DFT results

KCaBrI2 (P21/m, monoclinic), (010) surface plane, t_film = 9.2 Å by r2SCAN => computed electronic band gap 4.47 eV
LaScAgGa (F-43m), (110) surface, 12.6 Å film by r2SCAN => computed electronic band gap 0.00 eV
Cs2In2As2O (C2/m, monoclinic), (010) surface plane, t_film = 4.3 Å by HSEsol => computed electronic band gap 1.38 eV
TiTaO4, (010)-oriented film, with a thickness of about 11 Å, orientation given in the ordered crystal's own axes by HSE06 (remark: doubtful) => computed electronic band gap 1.18 eV
TaAsO5, (100)-oriented film, about 10 Å thick, orientation given in the ordered crystal's axes, with sulfur in place of the outermost oxygen by HSE06 => computed electronic band gap 2.47 eV
TiCu2 (Cmcm, orthorhombic) by HISS => computed electronic band gap 0.00 eV
LaSnBi2 (C2/m) by PBEsol+SOC => computed electronic band gap 0.00 eV
U2Co2In (P4/mbm, tetragonal), (100) surface plane, t_film = 3.7 Å by r2SCAN => computed electronic band gap 0.00 eV
Ti2BN (Cmcm, orthorhombic), (100) surface plane, t_film = 7.8 Å by HSE06 => computed electronic band gap 0.00 eV
InAl3P2As2 (Cm, monoclinic), (010) surface plane, t_film = 6.0 Å by HSE06 => computed electronic band gap 1.11 eV
VFePtPd (I-4m2, tetragonal) by PBEsol+DMFT => computed electronic band gap 0.00 eV
YAu2Ga2 (P4/nmm, tetragonal) by HISS => computed electronic band gap 0.00 eV
K2CuCoH6, (11-20) film, about 11 Å thick (on the ordered crystal's own axes), with Br for the outermost H by HSE06 => computed electronic band gap 1.80 eV
Ag2CdGeS4 (I-42m, tetragonal), (100) surface plane, t_film = 13.9 Å by HSE12 => computed electronic band gap 2.00 eV [experimental value: bulk Ag2CdGeS4 (orthorhombic): band gap = 2.32 eV]
gadolinium chromate(V), (110)-oriented film, about 10 Å thick, with selenium in place of the outermost oxygen by HSE06 => computed electronic band gap 0.00 eV
Ba2HfS2Se2 (I4/mmm, tetragonal), (100) surface plane, t_film = 12.3 Å by N12-SX => computed electronic band gap 1.54 eV